Computed values

Within r2SCAN with HSE06 band edges, a substitutional B impurity at the O site in monoclinic hafnium dioxide in No. 14 (4e site, 3 Hf + 1 O neighbors, mean distance 2.19 Å) is found to have a zero phonon line (electron capture at charge +4) of 2.95 eV, a relaxation energy (electron capture at charge +4) of 1.74 eV and an emission width at 300 K (electron capture at charge +4) of 0.73 eV.